| compound | space group | case | functional | remark | isotropic ¹⁷⁷Hf hyperfine coupling a [MHz] | axial ¹⁷⁷Hf hyperfine coupling b (A∥ = a + 2b) [MHz] |
|---|---|---|---|---|---|---|
| monoclinic HfO2 | P21/c | Ca on Hf's site next to N on O's site, charge +2, spin 1/2, on the O site with 3 Hf at a mean 2.08 Å, about C1 symmetry, nucleus: Hf with 6 O at 2.01 to 2.24 Å, 3.14 Å from the atom with the most spin | PBEsol on HSE06 geometries | the isotropic part lacks core polarization | 20.9 | 2.88 |